With r2SCAN on r2SCAN+rVV10 geometries, we obtain for a surface In atom (bonded to 3 P, and to C of the adsorbate; 0.1 Å below the adsorbate-free surface's top heavy atom) beside reacted GaMe3 (split into C2H6Ga (on P) and CH3 (on In)) on clean (110)-oriented InP surface (surface coverage 0.68 nm⁻²) (remark: other products may be lower) a net Bader charge of the indium atom in the ground state of 1.01 e and a Bader charge of In with the core hole (hole charge included) of 1.21 e.
Calculations on Mg_In in c-In₂O₃ (charge -1, on the In site with 6 O at 2.18 Å, atom: In with 6 O at 2.14 to 2.23 Å, 3.3 Å from the defect) with r²SCAN yield a net Bader charge on In in the ground state of 1.92 e and a change in In Bader charge relative to the perfect crystal of -0.01 e.
Calculations on an In atom (bonded to 3 N, and to 2 O of the surface) of intact adsorbed In(NMe2)3 on bare a-InGaZnO₄ (surface coverage 0.86 nm⁻²) with r2SCAN on r2SCAN+rVV10 geometries (remark: one small patch, and a learned potential made the glass) yield a net Bader charge of the indium atom in the ground state of 1.71 e, a Bader charge of In with the core hole (hole charge included) of 2.04 e and an adsorbate Bader electron gain in the core-hole state (overstates charge transfer) of 0.28.